Simulation summary

1. Y₂Se₃ (R3̄c): SOGGA E_form -1.8 eV/atom